Calculated properties

- S at the coincidence interface of Cu(111) with N-terminated WC-type TaN(0001), one solute atom per 0.66 nm², matched at 4:3 surface cells, rotated by 30°, TaN strained by -0.6% and -0.6%: r²SCAN (remark: this method missed its lab check; an idealized interface, with no sites tried inside the TaN; the fracture surfaces are metastable; the host has moments that may be an artifact) Rice-Wang change in work of separation per solute atom, solute on the Cu fracture surface (negative if embrittling) -2.16 eV, Δ(2γ_int), solute on the Cu fracture surface -0.52 J/m2
- Mn at the bcc Mo Σ19 (116)[1-10] symmetric tilt boundary, area per solute atom of 0.61 nm²: r²SCAN (remark: only its sign was checked against measurements) change in Griffith work of interfacial separation per solute atom (Rice-Wang, negative if embrittling), solute kept at the site where cleavage finds it -0.39 eV, change in work of separation per unit area (solute left in its as-cleaved position) -0.10 J/m2
- Th at the coincidence interface of Ir(111) with Si-terminated 3C-SiC(111), one solute atom per 0.77 nm², matched at 4:3 surface cells, rotated by 30°, SiC strained by 1.9% and 1.9%: RPBE (remark: the same calculation in r2SCAN missed its lab check; an idealized interface, with no sites tried inside the SiC; the conductor would break within itself first) Rice-Wang change in work of separation per solute atom, solute on the Ir fracture surface (negative if embrittling) -2.14 eV
- substitutional Cl on Ir sites at the IrAl(110)/TaN(0001) interface (WC-type TaN, Ta-terminated), 1.14 nm² of interface per solute atom, surface cell ratio 9:16, relative rotation 5.9°, residual TaN strain -0.4% / -4.2%: RPBE (remark: the same calculation in r2SCAN missed its lab check; an idealized interface, with no sites tried inside the TaN; the conductor would break within itself first) Rice-Wang strengthening energy per solute atom (positive = strengthening, negative = embrittling), solute remaining on the TaN surface -4.11 eV
- Th at the Ir/TiN coincidence phase boundary with (111) planes facing each other and N-terminated TiN, area per solute 1.02 nm², supercell with 16:13 surface cells, rotation angle 13.9°, in-plane strains in TiN of 0.8% and 0.8%: RPBE (remark: the same calculation in r2SCAN missed its lab check; an idealized interface, with no sites tried inside the TiN) Rice-Wang strengthening energy per solute atom (positive = strengthening, negative = embrittling), solute remaining on the TiN surface -0.19 eV
- Cu replacing Ni at the (110) twin boundary in NiSi with the MnP structure, area per solute atom of 0.68 nm²: r²SCAN (remark: not checked against measurements; the fracture surfaces are metastable) change in ideal work of separation per segregant atom, Rice-Wang thermodynamic model, segregant at its most favourable site on either fracture surface (negative if embrittling) -0.50 eV, ΔW_sep (solute at its lowest-energy fracture-surface site) -0.12 J/m2, E_seg^FS (substitutional in bulk NiSi → lowest-energy site on either fracture surface, negative = bound) -0.77 eV
- hcp-Ru STGB (10-13)[1-210] with W solute, area per solute atom of 0.67 nm²: r²SCAN (remark: only its sign was checked against measurements; the host has moments that may be an artifact) change in Griffith work of interfacial separation per solute atom (Rice-Wang, negative if embrittling), solute kept at the site where cleavage finds it 0.57 eV, change in work of separation per unit area (solute left in its as-cleaved position) 0.14 J/m2
- interstitial H at the Σ11 (113)[1-10] symmetric tilt grain boundary in L12 Al3Sc, area per solute atom of 1.11 nm²: r²SCAN (remark: not checked against measurements) change in Griffith work of interfacial separation per solute atom (Rice-Wang, negative if embrittling), solute kept at the site where cleavage finds it -0.25 eV, change in work of separation per unit area (solute left in its as-cleaved position) -0.04 J/m2, EFS^seg (interstitial site in bulk Al3Sc, solute unmoved by the cleavage, negative = binding) -1.06 eV
- F at the Ir(111)/β-Si3N4(0001) coincidence interface, area per solute 1.60 nm², supercell with 25:3 surface cells, rotation angle 30°, in-plane strains in Si3N4 of 3.2% and 3.2%: PBEsol (remark: the same calculation in r2SCAN missed its lab check; an idealized interface, with no sites tried inside the Si3N4; includes a transfer of charge that parted faces wouldn't have) Rice-Wang strengthening energy per solute atom (positive = strengthening, negative = embrittling), solute remaining on the Si3N4 surface -2.22 eV
- ruthenium at the Σ3 (111)[1-10] symmetric tilt grain boundary in fcc copper, area per solute atom of 0.66 nm²: r²SCAN (remark: only its sign was checked against measurements) change in ideal work of separation per segregant atom, Rice-Wang thermodynamic model, segregant at its most favourable site on either fracture surface (negative if embrittling) 0.09 eV, ΔW_sep (solute at its lowest-energy fracture-surface site) 0.02 J/m2
- N at the Σ3 (111)[1-10] symmetric tilt grain boundary in fcc Ir, one solute atom per 0.77 nm²: PBEsol (remark: only its sign in r2SCAN was checked against measurements) change in Griffith work of interfacial separation per solute atom (Rice-Wang, negative if embrittling), solute kept at the site where cleavage finds it -3.02 eV
- Cl at the coincidence interface of Cu(111) with β-Si3N4(0001), one solute atom per 0.50 nm², matched at 9:1 surface cells, rotated by 0°, Si3N4 strained by -0.3% and -0.3%: RPBE (remark: the same calculation in r2SCAN missed its lab check; an idealized interface, with no sites tried inside the Si3N4; the conductor would break within itself first; the fracture surfaces are metastable; includes a transfer of charge that parted faces wouldn't have) Rice-Wang strengthening energy per solute atom (positive = strengthening, negative = embrittling), solute remaining on the Si3N4 surface -1.68 eV